Simulation summary

F9KO2Tc2 (P2/c, no. 13) | r2SCAN+rVV10 | 3p-projected electron count per K site in the occupied bands 6.0 | VBM-referenced center of mass of the occupied K 3p partial DOS -10.84 eV | 4d-projected electron count per Tc site in the occupied bands 4.1 | VBM-referenced center of mass of the occupied Tc 4d partial DOS -5.77 eV | 2p-projected electron count per O site in the occupied bands 4.3 | VBM-referenced center of mass of the occupied O 2p partial DOS -4.53 eV